* bare Al(111) surface, ordered monolayer of the carboxylic acid C12H22O2 (R-COOH → RCOO* + ½ H2, R = undec-10-enyl), coverage 4.84 molecules nm⁻², 1 per surface cell: rev-vdW-DF2 (remark: this kind of calculation missed its lab check; such tilts were far too large) tilt of the tails from the surface normal 33 degrees